- conversion of surface-bound cyclo[C(CHCH)CHCHCHCHCH] to cyclo[C(CHCH)CCHCHCHCH] by O adatoms, with OH* as co-product, on Ru(10-15): harmonic transition-state theory on rev-vdW-DF2 (remark: this method missed its lab check on barriers) log10 of the forward rate constant in s⁻¹ (200 °C, per site at unit coverages) -2.4, log10 of the forward rate constant in s⁻¹ (300 °C, per site at unit coverages) 0.4, log10 of the forward rate constant in s⁻¹ (400 °C, per site at unit coverages) 2.3, log10 of the backward rate constant in s⁻¹ (300 °C, per site at unit coverages) 2.1